| formula | symmetry | case | functional | zero phonon line (hole capture at charge -1) [eV] | relaxation energy (hole capture at charge -1) [eV] | mean phonon energy (hole capture at charge -1) [meV] | lower bound on the Huang Rhys factor (hole capture at charge -1) | classical barrier to nonradiative capture (hole capture at charge -1) [eV] | emission peak if radiative (hole capture at charge -1) [eV] |
|---|---|---|---|---|---|---|---|---|---|
| tetragonal Be2SnGeP4 | I-4 | H_i defect | r²SCAN with HSE06 band edges | 1.13 | 0.42 | 35 | 12.0 | 0.30 | 0.71 |